Within DFT (PBEsol), C-site Se (Se_C) in 4H-SiC (P63mc, hexagonal) (4H phase, neutral defect on the C h site) (remark: from a small supercell, whose images affect the defect strongly) is found to have a shortest Se–Si distance around Se (×3) of 2.24 Å, a force constant k of the Se–Si stretch (3 nearest Si atoms) of 10.8 eV/Å², a 4th shortest Se–Si interatomic distance of 2.41 Å and a bond-stretching force constant k between Se and its 4th closest Si atom of 4.3 eV/Å².